[evGW0@r2SCAN] Y₄GaInN₆ (space group C2/m, no. 12): calculated smallest direct gap = 2.242 eV